Simulation summary

Ga3AsP2O12 (C2) (+1.6% biaxial strain in the (001) plane, other dimensions held) was studied in DFT-PBEsol (remark: doubtful), where its harmonic mean of the directional hole effective masses equals 3.803 mₑ.
cubic O₃PbTi (at 16 GPa) was studied in DFT-PBE, where its softest optical mode frequency at q = 0 (negative if unstable) equals -98.31 cm⁻¹.